Calculated properties

one Ag atom on free-standing monolayer 1T-PtS2 with one S vacancy in the upper face
functional: rev-vdW-DF2 on r²SCAN+rVV10 geometries
remark: not checked against measurements
penetration barrier from above, relative to the landing site: 2.78 eV
out-of-plane diffusion barrier across the sheet from the bottom side, from the landing site: 2.00 eV

SiH3(NEt2) adsorbed on bare cubic TaN(100), distorted, coverage 0.65 per nm², intact
functional: vdW-DF2
remark: the thin slab distorts; the surface is metastable, as it has a lower form; at best metastable, as a reacted form is lower in r2SCAN+rVV10
shortest Si-N bond length between adsorbate and surface: 1.76 angstrom

amorphous SiO2 surface with an OH density of 4.1 nm⁻², bis(cyclopentadienyl)dihydridomolybdenum adsorbed on a full inhibitor layer of (dimethylamino)trimethylsilane (bound by SiMe3(NMe2) + H* → SiC3H9* + C2H7N; 2.8 per nm²), 1.45 nm² cell, gas at 10 Pa
functional: transition-state theory on ωB97M-V//r²SCAN+rVV10
remark: not checked against measurements; one patch of a glass that a learned potential made; the slab has a lower form; with estimated vibrations
log10 θeq of the intact molecule at 250 °C, neglecting reactions: -7.0

InGaZnO4 (amorphous, low density, 5.53 g/cm³), O atom (bonded to 1 Ga and 2 Zn; 2.60 Å from the defect) at interstitial H (charge +1; as a hydroxyl; nearest metals Zn at 2.6 Å, In at 2.7 Å, In at 2.8 Å, Ga at 3.2 Å and Ga at 3.2 Å)
functional: r2SCAN meta-GGA
remark: not checked against measurements; a learned potential made the glass; includes a lasting rearrangement of the glass; without the cell's charged background, about 0.2 eV higher per unit of positive charge; with the core hole its sign may differ
initial-state chemical shift of the O 1s binding energy from its mean in the defect-free film: 0.54 eV
ΔEB(O 1s, initial state) with respect to the same site in the defect-free cell: -0.32 eV